Calculated properties

crystal & symmetry & system & theory & remark & result \\
\hline
orthorhombic MgScInAl & #47 & - & PET-OMAD-S (machine-learned potential) & - & volume 19.8 Å³/atom \\
monoclinic ZrMoWO$_8$ & #8 & uniaxial strain ε = -1.5% along [010] & PBEsol & - & energy relative to the unstrained cell 0.972 meV/atom; uniaxial stress, positive in tension -1.298 GPa \\
FeNi3 & I4/mmm & - & SevenNet-l3i5 (machine-learned potential) & - & bulk modulus 161 GPa \\
trigonal Hf$_4$ZrS$_9$Te & #156 & +0.5% (0001) biaxial strain & r2SCAN+D3(BJ) & - & strain normal to the (0001) plane -0.204 % \\
orthorhombic InTaO$_4$ & #30 & - & HSE06 & - & energy relative to the P2/c order 31.73 meV/atom \\
orthorhombic NbW$_2$Pt$_2$Al$_4$ & #21 & - & r2SCAN & - & lattice constant a 4.765 Å; lattice constant b 8.489 Å; lattice constant c 6.911 Å; density 11.39 g/cm³; mean distance to the nearest neighbour 2.638 Å; shortest distance from Al to its first shell of neighbours 2.599 Å \\
orthorhombic Na$_2$MgCl$_2$Br$_2$ & #65 & - & SevenNet-0+D3(BJ) (machine-learned potential) & without LO-TO splitting & highest zone-center phonon frequency 261 cm-1 \\
ScGeBiTe4 & - & sheet & GLLB-SC & - & calculated smallest direct gap 1.573 eV \\
tetragonal TiNbSb & #139 & - & HSEsol+SOC & - & calculated band gap 0.00 eV \\
triclinic C$_{30}$H$_{12}$S$_4$ & #2 & - & rVV10 & doubtful & hole mass (harmonic mean over directions) 7.030 m_e \\
hexagonal TiTe$_2$ & #194 & - & r2SCAN+rVV10 & - & density of states within about 0.2 eV of the Fermi level 0.356 states/eV per atom \\
trigonal Zn$_6$N & #162 & at the lattice parameters of Cr$_6$N & LDA & - & density of states within about 0.2 eV of the Fermi level 0.436 states/eV per atom \\
tetragonal SrPd$_2$Si$_2$ & #129 & - & PBEsol & - & bulk modulus 107 GPa \\
hexagonal CoNi$_3$ & #187 & biaxially strained by +1.5% in the (0001) plane, cell otherwise fixed & PBEsol & - & calculated band gap 0.00 eV \\
rhombohedral Li$_3$NbSeTe$_3$ & #160 & - & PBEsol & - & hole mass (harmonic mean over directions) 0.993 m_e; shear modulus (Hill average) 3.79 GPa; Young's modulus (Hill average) 9.88 GPa; elastic constant C11 12.43 GPa; elastic constant C12 4.06 GPa \\
triclinic C$_{12}$H$_{12}$N$_2$Te$_2$ & #2 & uniaxial strain ε = +3% along [001] & r2SCAN+D3(BJ) & - & lattice constant a 6.776 Å; lattice constant b 7.451 Å; lattice constant c 7.919 Å; density 2.287 g/cm³; mean distance to the nearest neighbour 1.218 Å; shortest distance from N to its first shell of neighbours 1.333 Å \\
tetragonal CoOF & #92 & ↑↑↓↓ spin order & PBEsol & - & mean distance to the nearest neighbour 1.836 Å \\
monoclinic C$_4$H$_7$BrINTe$_2$ & #9 & +2% axial strain along [001] at fixed cross-section & HSE06 & - & mean distance to the nearest neighbour 1.470 Å; shortest distance from H to its first shell of neighbours 1.085 Å; longest distance from H to its first shell of neighbours 1.095 Å \\
rock-salt CdTe & Fm-3m & -1.5% biaxial strain in the (111) plane & PBEsol & - & density of states within about 0.2 eV of the Fermi level 0.457 states/eV per atom; mean Fermi velocity 6.049 10⁵ m/s; energy relative to the unstrained cell 2.738 meV/atom; mean in-plane stress, positive in tension -1.081 GPa \\
orthorhombic Cd$_6$S$_5$Se & #21 & - & r2SCAN & - & formation energy -0.81 eV/atom \\
double perovskite Sr$_2$AlTaO$_6$ & - & biaxially strained by +1.5% in the (110) plane, cell otherwise fixed & vdW-DF3-opt2 & - & mean electron effective mass 0.86 m_e \\
NiAs-type IrSn & P63/mmc & -0.75% biaxial strain in the (11-20) plane & LDA (VWN) & - & density of states within about 0.2 eV of the Fermi level 0.407 states/eV per atom; mean Fermi velocity 7.495 10⁵ m/s \\
Ca3HfTiO7 & I4mm & at 12 GPa & PBEsol & - & volume 12.0 Å³/atom \\
rhombohedral ordered SnSe$_{0.6}$Te$_{0.4}$ & #166 & - & MACE-MPA-0 (machine-learned potential) & - & bulk modulus 43 GPa \\
orthorhombic DyPr$_4$Fe$_{25}$ & #65 & - & PBE & - & formation energy 0.04 eV/atom \\
Sn3Se2Te & P-3m1 & started as P-3m1 & HSE06 & - & calculated band gap 0.00 eV \\
Mg2PbHg4S7 & R3m & - & PBEsol & - & formation energy -0.53 eV/atom \\
tetragonal MnCo$_4$Al$_5$ & #123 & at the lattice parameters of MnCo$_4$Ga$_5$ & PBEsol & - & mean distance to the nearest neighbour 2.466 Å; mean distance from the Al site to its first shell of neighbours 2.550 Å \\
Mn2FePb & P4/mmm & - & PBEsol & - & mean distance to the nearest neighbour 2.713 Å \\
monoclinic PbHg$_2$SeTe$_2$ & #8 & - & r2SCAN & - & calculated smallest direct gap 0.899 eV \\
tetragonal Tl$_2$MnF$_4$ & #139 & at the lattice parameters of Cs$_2$MnF$_4$ & HSE06 & - & calculated band gap 3.09 eV \\
tetragonal Ca$_4$Al$_4$P$_4$CN$_3$ & #107 & at the lattice parameters of Ca$_4$Fe$_4$P$_4$CN$_3$ & HSE06 & - & calculated band gap 0.00 eV \\